First-principles data

NdTl (Pm-3m) by DFT (r2SCAN) => average on-site IFC (Nd) 72 N/m, average on-site IFC (Tl) 53 N/m
CaMg3O4 (Cmmm) by DFT (r2SCAN) => average on-site IFC (Ca) 241 N/m, average on-site IFC (Mg) 153 N/m, average on-site IFC (O) 172 N/m
tetragonal SiTe2 (No. 122) by r2SCAN+rVV10 => calculated E_g 1.17 eV
trigonal B2BiFO4 (No. 145) by DFT (r2SCAN) => largest linear electro-optic coefficient 3.63 pm/V, (n³r)_max 25.0 pm/V, maximum electro-optic figure of merit n³r/ε (ε along the field) 1.79 pm/V
monoclinic F8TiZn2 (No. 12) by DFT (r2SCAN) => wavenumber ν̃ of the most intense IR line 559 cm^-1, I_IR of the strongest band 1016 km/mol, sum of IR intensities 4364 km/mol, highest polar longitudinal optical phonon frequency 704 cm^-1
monoclinic Ag2HgS3SeSi (No. 8) by DFT (r2SCAN) (remark: signs depend on the cell's orientation) => electro-optic coefficient r53 -2.84 pm/V, electro-optic coefficient r21 1.08 pm/V, electro-optic coefficient r33 -0.14 pm/V, electro-optic coefficient r62 -0.06 pm/V
hexagonal-diamond Ge by hybrid DFT (HSE06) => ion-clamped dielectric constant 14.6, refractive index 3.82, birefringence 0.109, R (below E_g) 0.342, electronic polarisability 4.46 Å³ per formula unit; vs experiment: Ge (Fd-3m): electronic permittivity = 15.8; Ge (diamond, Fd-3m): refractive index = 4 (298 K)
trigonal BaO6RhSb (No. 149), at T = 600 K by DFT (r2SCAN) => median phonon group velocity (heat-carrying modes, κ_max direction) 1.9 km/s, median relaxation time of heat-carrying phonons along the highest-κ direction 3.9 ps
rhombohedral S2Zr (No. 166), p-type carriers by r2SCAN + spin-orbit coupling (remark: The undoped crystal's own electrons and holes change the coefficient by 10 μV/K or more up to 10¹⁸ per cm³ at 900 K, and the second set's often at heavier doping and lower temperature too. Those values hang on the gap, and on giving electrons and holes the same relaxation time. r2SCAN usually makes a gap too narrow. HSE06 gives these bands a gap of 1.58 eV) => maximum power factor per unit relaxation time (PF/τ) at 300 K 14 ×10¹⁰ W/(m K² s), maximum power factor per unit relaxation time (PF/τ) at 600 K 33 ×10¹⁰ W/(m K² s), maximum power factor per unit relaxation time (PF/τ) at 900 K 61 ×10¹⁰ W/(m K² s)
ScIn(AsO4)2 (I-4m2) by DFT (r2SCAN) (remark: signs depend on the cell's orientation) => SHG coefficient d31 1.19 pm/V
HfNb3O6 (R-3), holes by HSE06 + spin-orbit coupling => maximum power factor per unit relaxation time (PF/τ) at 300 K 7.4 ×10¹⁰ W/(m K² s), maximum power factor per unit relaxation time (PF/τ) at 600 K 13 ×10¹⁰ W/(m K² s), maximum power factor per unit relaxation time (PF/τ) at 900 K 14 ×10¹⁰ W/(m K² s)
monoclinic AgBaScSe3 (No. 11) by r2SCAN+rVV10 => one-dimensional rms displacement of Ag atoms at 0 K 0.047 angstrom, one-dimensional rms displacement of Ba atoms at 0 K 0.041 angstrom, one-dimensional rms displacement of Sc atoms at 0 K 0.049 angstrom, one-dimensional rms displacement of Se atoms at 0 K 0.043 angstrom
orthorhombic PtS5Ta (No. 63) by r2SCAN + spin-orbit coupling (remark: The undoped crystal's own electrons and holes change the coefficient by 10 μV/K or more up to 10²⁰ per cm³ at 300 K, up to 10²¹ at 600 K and up to 10²¹ at 900 K, and the second set's often at heavier doping and lower temperature too. Those values hang on the overlap, and on giving electrons and holes the same relaxation time. r2SCAN can close a real gap. HSE06 gives these bands no gap) => undoped electrical conductivity over relaxation time along the a axis at 300 K 200 ×10¹⁸ per Ω m s, undoped electrical conductivity over relaxation time along the a axis at 600 K 200 ×10¹⁸ per Ω m s, undoped electrical conductivity over relaxation time along the a axis at 900 K 210 ×10¹⁸ per Ω m s, undoped conductivity σ along lattice vector b divided by scattering time τ at 300 K 5.2 ×10¹⁸ per Ω m s, undoped conductivity σ along lattice vector b divided by scattering time τ at 600 K 5.8 ×10¹⁸ per Ω m s, undoped conductivity σ along lattice vector b divided by scattering time τ at 900 K 6.3 ×10¹⁸ per Ω m s
cubic Cr4CuSe8V (No. 216) by DFT (r2SCAN) (remark: without LO-TO splitting) => ω_max(Γ) 285 cm^-1
tetragonal O4RhTa (No. 109) by r2SCAN + spin-orbit coupling (remark: The undoped crystal's own electrons and holes change the coefficient by 10 μV/K or more up to 10¹⁸ per cm³ at 900 K, and the second set's often at heavier doping and lower temperature too. Those values hang on the gap, and on giving electrons and holes the same relaxation time. r2SCAN usually makes a gap too narrow. HSE06 gives these bands a gap of 2.72 eV) => intrinsic charge-carrier density (n_i, 600 K) 1.4e+15 cm^-3, intrinsic charge-carrier density (n_i, 900 K) 2.1e+17 cm^-3
Ca3Fe2Si3O12 (Ia-3d) by r2SCAN+U => energy above the hull (EAH) 0.0 meV atom⁻¹, density 3.84 g/cc; vs experiment: density = 3.85 g/cm³ (garnet, demantoid)